Computed values

## SnGe5S6, sheet
PBEsol results
remark: doubtful
IP: 4.73 eV

## SnAu2Ba (R-3m, #166), Au-site Zn, substituted fraction x = 1/16
r2SCAN+SOC results
DOS within ~0.4 eV of EF: 0.416 states/eV per atom

## ordered LaAu2In0.5Ga1.5 (P-4m2, #115), neutral Au vacancy (site 3 of 3), periodic cell with 30 atoms
r2SCAN+SOC results
DOS within ~0.4 eV of EF: 0.518 states/eV per atom

## NbTa4TiC6 (Pmm2, #25), Nb-site Sn, substituted fraction x = 1/4
vdW-DF3-opt1 results
DOS within ~0.4 eV of EF: 0.320 states/eV per atom

## Al2PtBa (Cmcm, #63), neutral Ba vacancy, periodic cell with 32 atoms
PBEsol results
DOS within ~0.4 eV of EF: 0.513 states/eV per atom

## Y8FeGa2 (C2/m)
PBEsol results
DOS within ~0.4 eV of EF: 0.976 states/eV per atom
VRH shear modulus G: 17.51 GPa
aggregate Young's modulus Y (VRH): 47.52 GPa
polycrystalline Poisson's ratio ν (Hill average): 0.357
longitudinal sound velocity vl (polycrystalline): 3.800 km s⁻¹
S-wave velocity of the polycrystalline material: 1.791 km s⁻¹

## ordered Sn0.5Ge0.5SSe (P222, #16)
LDA results
remark: doubtful
directional harmonic mean hole mass ⟨1/mh*⟩⁻¹: 8.359 m0

## IrGa2 (P-62m), (10-10) surface, 12.3 Å film
HSE06 results
remark: doubtful: it includes the strain energy of another functional's geometry
surface formation energy: 1.48 J m-2